DFT results

According to r2SCAN meta-GGA, YPd2P2 in P4/nmm has an ωp of 4.15 eV, an RMS Fermi velocity of 6.54 ×10⁵ m/s, a resistivity–mean free path product (ρλ) of 19.2 ×10⁻¹⁶ Ω m², a minimum plasma frequency of 2.70 eV, a largest intraband plasma frequency of 4.71 eV and a best-axis ρλ of 14.8 ×10⁻¹⁶ Ω m².
At the r2SCAN meta-GGA level, Sr3Cu2Ge3 in Cmcm shows an ωp of 2.51 eV, an RMS Fermi velocity of 3.28 ×10⁵ m/s, a resistivity–mean free path product (ρλ) of 28.4 ×10⁻¹⁶ Ω m², a minimum plasma frequency of 1.30 eV, a largest intraband plasma frequency of 3.59 eV and a best-axis ρλ of 16.3 ×10⁻¹⁶ Ω m².
According to r2SCAN+U, Sr2FeVO6 in P4/mmm has an ωp of 1.99 eV, an RMS Fermi velocity of 4.12 ×10⁵ m/s, a resistivity–mean free path product (ρλ) of 51.3 ×10⁻¹⁶ Ω m², a minimum plasma frequency of 0.10 eV, a largest intraband plasma frequency of 2.44 eV and a best-axis ρλ of 34.2 ×10⁻¹⁶ Ω m².
At the r2SCAN meta-GGA level, Ti2Cr2C3 in C2/m shows an ωp of 2.55 eV, an RMS Fermi velocity of 2.38 ×10⁵ m/s, a resistivity–mean free path product (ρλ) of 19.9 ×10⁻¹⁶ Ω m², a minimum plasma frequency of 2.14 eV, a largest intraband plasma frequency of 2.73 eV and a best-axis ρλ of 17.3 ×10⁻¹⁶ Ω m².
At the r2SCAN+rVV10 level, Ba2PdAg3Sb4 in P-4m2 shows an ωp of 4.14 eV, an RMS Fermi velocity of 6.32 ×10⁵ m/s, a resistivity–mean free path product (ρλ) of 19.8 ×10⁻¹⁶ Ω m², a minimum plasma frequency of 2.55 eV, a largest intraband plasma frequency of 4.74 eV and a best-axis ρλ of 15.5 ×10⁻¹⁶ Ω m².
According to r2SCAN meta-GGA, Cr2Co5Ir in Amm2 has an ωp of 3.55 eV, an RMS Fermi velocity of 3.20 ×10⁵ m/s, a resistivity–mean free path product (ρλ) of 14.1 ×10⁻¹⁶ Ω m², a minimum plasma frequency of 3.32 eV, a largest intraband plasma frequency of 3.88 eV and a best-axis ρλ of 12.4 ×10⁻¹⁶ Ω m².
According to r2SCAN meta-GGA, Au6SnSb in I4/mmm has an ωp of 5.15 eV, an RMS Fermi velocity of 9.88 ×10⁵ m/s, a resistivity–mean free path product (ρλ) of 19.4 ×10⁻¹⁶ Ω m², a minimum plasma frequency of 4.69 eV, a largest intraband plasma frequency of 5.97 eV and a best-axis ρλ of 15.3 ×10⁻¹⁶ Ω m².
At the r2SCAN meta-GGA level, scandium (Sc) in P63/mmc shows an ωp of 2.72 eV, an RMS Fermi velocity of 2.61 ×10⁵ m/s, a resistivity–mean free path product (ρλ) of 17.6 ×10⁻¹⁶ Ω m², a minimum plasma frequency of 2.05 eV, a largest intraband plasma frequency of 3.00 eV and a best-axis ρλ of 14.9 ×10⁻¹⁶ Ω m².
At the r2SCAN meta-GGA level, LaNi2Si in R-3m shows an ωp of 4.90 eV, an RMS Fermi velocity of 5.37 ×10⁵ m/s, a resistivity–mean free path product (ρλ) of 11.9 ×10⁻¹⁶ Ω m², a minimum plasma frequency of 3.16 eV, a largest intraband plasma frequency of 5.57 eV and a best-axis ρλ of 9.42 ×10⁻¹⁶ Ω m².
According to r2SCAN meta-GGA, MnNi5Pt6 in Cmmm has an ωp of 5.62 eV, an RMS Fermi velocity of 4.23 ×10⁵ m/s, a resistivity–mean free path product (ρλ) of 8.71 ×10⁻¹⁶ Ω m², a minimum plasma frequency of 4.88 eV, a largest intraband plasma frequency of 6.12 eV and a best-axis ρλ of 7.27 ×10⁻¹⁶ Ω m².
According to r2SCAN meta-GGA, TaVRhIr in I-4m2 has an ωp of 4.36 eV, an RMS Fermi velocity of 4.28 ×10⁵ m/s, a resistivity–mean free path product (ρλ) of 12.0 ×10⁻¹⁶ Ω m², a minimum plasma frequency of 4.04 eV, a largest intraband plasma frequency of 4.52 eV and a best-axis ρλ of 11.2 ×10⁻¹⁶ Ω m².
According to r2SCAN+rVV10, V2WTe6 in C2/m has an ωp of 0.64 eV, an RMS Fermi velocity of 1.89 ×10⁵ m/s, a resistivity–mean free path product (ρλ) of 242 ×10⁻¹⁶ Ω m², a minimum plasma frequency of 0.34 eV, a largest intraband plasma frequency of 0.77 eV and a best-axis ρλ of 174 ×10⁻¹⁶ Ω m².
According to r2SCAN meta-GGA, SrAu5Ga2 in Immm has an ωp of 5.24 eV, an RMS Fermi velocity of 7.80 ×10⁵ m/s, a resistivity–mean free path product (ρλ) of 14.7 ×10⁻¹⁶ Ω m², a minimum plasma frequency of 4.65 eV, a largest intraband plasma frequency of 5.63 eV and a best-axis ρλ of 12.5 ×10⁻¹⁶ Ω m².
According to r2SCAN meta-GGA, SrIr2Al10 in Cmcm has an ωp of 2.56 eV, an RMS Fermi velocity of 5.55 ×10⁵ m/s, a resistivity–mean free path product (ρλ) of 43.6 ×10⁻¹⁶ Ω m², a minimum plasma frequency of 2.41 eV, a largest intraband plasma frequency of 2.72 eV and a best-axis ρλ of 40.2 ×10⁻¹⁶ Ω m².
According to r2SCAN meta-GGA, SrHg3 in P63/mmc has an ωp of 5.12 eV, an RMS Fermi velocity of 7.35 ×10⁵ m/s, a resistivity–mean free path product (ρλ) of 14.5 ×10⁻¹⁶ Ω m², a minimum plasma frequency of 4.90 eV, a largest intraband plasma frequency of 5.54 eV and a best-axis ρλ of 12.4 ×10⁻¹⁶ Ω m².
According to r2SCAN meta-GGA, Sc3MgPd4 in I4/mmm has an ωp of 5.61 eV, an RMS Fermi velocity of 6.26 ×10⁵ m/s, a resistivity–mean free path product (ρλ) of 10.2 ×10⁻¹⁶ Ω m², a minimum plasma frequency of 5.58 eV, a largest intraband plasma frequency of 5.65 eV and a best-axis ρλ of 9.98 ×10⁻¹⁶ Ω m².
According to r2SCAN meta-GGA, La2Ni2Sn in C2/c has an ωp of 1.74 eV, an RMS Fermi velocity of 2.11 ×10⁵ m/s, a resistivity–mean free path product (ρλ) of 37.1 ×10⁻¹⁶ Ω m², a minimum plasma frequency of 1.38 eV, a largest intraband plasma frequency of 2.00 eV and a best-axis ρλ of 29.6 ×10⁻¹⁶ Ω m².
At the r2SCAN meta-GGA level, Ni5CuGe2 in Pbam shows an ωp of 3.47 eV, an RMS Fermi velocity of 3.57 ×10⁵ m/s, a resistivity–mean free path product (ρλ) of 15.9 ×10⁻¹⁶ Ω m², a minimum plasma frequency of 3.21 eV, a largest intraband plasma frequency of 3.80 eV and a best-axis ρλ of 13.0 ×10⁻¹⁶ Ω m².
At the r2SCAN meta-GGA level, Ba3PtAu2 in Cmmm shows an ωp of 4.12 eV, an RMS Fermi velocity of 5.92 ×10⁵ m/s, a resistivity–mean free path product (ρλ) of 18.4 ×10⁻¹⁶ Ω m², a minimum plasma frequency of 3.97 eV, a largest intraband plasma frequency of 4.35 eV and a best-axis ρλ of 16.8 ×10⁻¹⁶ Ω m².
According to r2SCAN meta-GGA, La2RhAuZn in P21/m has an ωp of 2.88 eV, an RMS Fermi velocity of 3.64 ×10⁵ m/s, a resistivity–mean free path product (ρλ) of 22.9 ×10⁻¹⁶ Ω m², a minimum plasma frequency of 2.27 eV, a largest intraband plasma frequency of 3.26 eV and a best-axis ρλ of 19.0 ×10⁻¹⁶ Ω m².
According to r2SCAN meta-GGA, Sr2MgCu6Zn in C2/m has an ωp of 4.09 eV, an RMS Fermi velocity of 5.49 ×10⁵ m/s, a resistivity–mean free path product (ρλ) of 17.1 ×10⁻¹⁶ Ω m², a minimum plasma frequency of 3.55 eV, a largest intraband plasma frequency of 4.85 eV and a best-axis ρλ of 12.7 ×10⁻¹⁶ Ω m².
According to r2SCAN meta-GGA, Zn2In3 in P63/mmc has an ωp of 6.63 eV, an RMS Fermi velocity of 10.8 ×10⁵ m/s, a resistivity–mean free path product (ρλ) of 12.7 ×10⁻¹⁶ Ω m², a minimum plasma frequency of 6.46 eV, a largest intraband plasma frequency of 6.71 eV and a best-axis ρλ of 12.4 ×10⁻¹⁶ Ω m².
According to r2SCAN meta-GGA, TiNbPd4 in Pmmm has an ωp of 4.70 eV, an RMS Fermi velocity of 4.39 ×10⁵ m/s, a resistivity–mean free path product (ρλ) of 10.5 ×10⁻¹⁶ Ω m², a minimum plasma frequency of 3.25 eV, a largest intraband plasma frequency of 5.29 eV and a best-axis ρλ of 8.18 ×10⁻¹⁶ Ω m².
According to r2SCAN meta-GGA, Y3Pd8Ag in R3m has an ωp of 3.29 eV, an RMS Fermi velocity of 3.85 ×10⁵ m/s, a resistivity–mean free path product (ρλ) of 18.4 ×10⁻¹⁶ Ω m², a minimum plasma frequency of 3.04 eV, a largest intraband plasma frequency of 3.41 eV and a best-axis ρλ of 17.5 ×10⁻¹⁶ Ω m².